First-principles data

Task: estimate the r2SCAN+rVV10 result for the reaction C=C + HCl → C(Cl)-CH of one molecule with one C=C bond in amorphous hydrogenated carbon (a-C:H) containing 36 at.% hydrogen (C96H54 model) (at one 1.32 Å bond picked as typical, with the attacked C bonded to 3 C, and the double bond's other C to 1 H and 2 C at angles of 117° and 122° to the bond, at the transition state) (remark: the glass is a bond-switching model).
Answer: Bader charge on the attacked C atom 0.07 e, Bader net atomic charge of the double bond's other C -0.12 e, QTAIM charge of the molecule's Cl atom -0.69 e and AIM charge on the hydrogen atom being transferred 0.20 e